Calculated properties

| Compound | Space group | Method | Result |
|---|---|---|---|
| Fe₃B₇O₁₃Cl (iron chlorine boracite) | R3c, #161 | r²SCAN+U | largest spin moment within a sphere 3.42 μB; mean spin splitting in the top 1 eV of filled states 0.000 eV; mean spin splitting in the bottom 1 eV of empty states 0.00 eV; best other order less best altermagnet 0.8 meV per magnetic atom |
| FeGa₂Se₄ | I4̄, #82 | DFT (r2SCAN) | largest spin moment within a sphere 3.35 μB |
| GeMnOS | P4/nmm, #129 | DFT (r2SCAN) | largest spin moment within a sphere 3.82 μB |
| Ni₃Ru₃V₂ | Pmmm, #47 | DFT (r2SCAN) | largest spin moment within a sphere 0.23 μB |
| Br₆K₂W | I4/m, #87 | r²SCAN+U+rVV10 | largest spin moment within a sphere 1.40 μB |
| NiSe₃V | Ama2, #40 | r²SCAN+rVV10 | largest spin moment within a sphere 0.88 μB; mean spin splitting in the top 1 eV of filled states 0.024 eV; mean spin splitting in the bottom 1 eV of empty states 0.027 eV; largest spin polarisation of a current 10 %; best other order less best altermagnet 0.5 meV per magnetic atom |
| Ce₂CuRbS₄ | Cmcm, #63 | r²SCAN+rVV10 | largest spin moment within a sphere 0.99 μB; best other order less best altermagnet -0.6 meV per magnetic atom |
| TiMn3 | Cm | DFT (r2SCAN) | largest spin moment within a sphere 3.74 μB |
| CaO₆OsTi | C2, #5 | DFT (r2SCAN) | largest spin moment within a sphere 0.82 μB |
| K3FeSe3 | P21/c | r²SCAN+rVV10 | largest spin moment within a sphere 3.53 μB; best other order less best altermagnet -212 meV per magnetic atom |
| Mg2MnGa3 | Cmcm | DFT (r2SCAN) | largest spin moment within a sphere 3.18 μB |
| Ti2FePd | P4/mmm | DFT (r2SCAN) | largest spin moment within a sphere 1.94 μB |
| Cl₅FeMnRb | C2/c, #15 | r²SCAN+U+rVV10 | largest spin moment within a sphere 4.43 μB; best other order less best altermagnet -6.0 meV per magnetic atom |
| BeCrCsSe₃ | Cmcm, #63 | r²SCAN+rVV10 | largest spin moment within a sphere 2.94 μB; mean spin splitting in the top 1 eV of filled states 0.015 eV; mean spin splitting in the bottom 1 eV of empty states 0.003 eV; best other order less best altermagnet 0.0 meV per magnetic atom |
| IrNa₆O₆ | R3̄, #148 | DFT (r2SCAN) | largest spin moment within a sphere 1.22 μB |
| CrNb₂Te₄ | C2/m, #12 | DFT (r2SCAN) | largest spin moment within a sphere 3.52 μB |
| MgMnO₆Y₂ | C2/m, #12 | r²SCAN+U | largest spin moment within a sphere 2.57 μB |
| Zr4FeZn3 | P4/mmm | DFT (r2SCAN) | largest spin moment within a sphere 1.81 μB |
| In₂Mg₃Ti₃ | Pm, #6 | DFT (r2SCAN) | largest spin moment within a sphere 1.21 μB |
| O3-type sodium titanium disulfide | - | DFT (r2SCAN) | largest spin moment within a sphere 0.77 μB |
| Cs3Ca2USe6 | C2/m | r²SCAN+rVV10 | largest spin moment within a sphere 1.35 μB |
| Cs2KAgF6 | Fm-3m | DFT (r2SCAN) | largest spin moment within a sphere 0.96 μB |
| CoSiTi | P6̄2m, #189 | DFT (r2SCAN) | largest spin moment within a sphere 0.99 μB; mean spin splitting in the top 1 eV of filled states 0.005 eV; mean spin splitting in the bottom 1 eV of empty states 0.008 eV; largest spin polarisation of a current 0.0 %; best other order less best altermagnet 8.8 meV per magnetic atom |
| BaCsO₄Pu | I4mm, #107 | r²SCAN+U | largest spin moment within a sphere 2.73 μB |
| La₂Mg₃Sc | P4/mmm, #123 | DFT (r2SCAN) | largest spin moment within a sphere 0.15 μB |
| CuNi | Pmma, #51 | DFT (r2SCAN) | largest spin moment within a sphere 0.46 μB |
| AuMn₃Pt₁₂ | P4/mmm, #123 | DFT (r2SCAN) | largest spin moment within a sphere 4.09 μB |
| CrIn₃S₈Zr₃ | P2₁/m, #11 | DFT (r2SCAN) | largest spin moment within a sphere 2.73 μB |
| MnPd4 | I4/m | DFT (r2SCAN) | largest spin moment within a sphere 4.21 μB |
| Mg₄MnRh₅ | P4/mmm, #123 | DFT (r2SCAN) | largest spin moment within a sphere 3.79 μB |
| GeNiV | P6₃/mmc, #194 | DFT (r2SCAN) | largest spin moment within a sphere 1.73 μB; best other order less best altermagnet -0.2 meV per magnetic atom |
| NbZn₄Zr | F4̄3m, #216 | DFT (r2SCAN) | largest spin moment within a sphere 0.88 μB |